First-principles data

Y2Cr2O7 (space group Fd-3m); r2SCAN meta-GGA; G-modulus: 96 GPa; Young modulus: 250 GPa
NbMn<sub>2</sub> Laves phase, non-spin-polarized; r2SCAN meta-GGA; G-modulus: 64.2 GPa; Young modulus: 178 GPa